Calculated properties

crystal & symmetry & case & theory & adsorption energy of whole CH4 in r2SCAN [eV] \\
\hline
orthorhombic LiPd5Bi2(100) & #51 & - & r2SCAN & -0.10 \\
orthorhombic CuGaTeS(102) & #24 & - & r2SCAN & -0.09 \\
tetragonal Sc3Ga2Ge3(310) & #108 & - & r2SCAN & -0.25 \\
Y3Cu11 & Immm & (100) surface & r2SCAN & -0.24 \\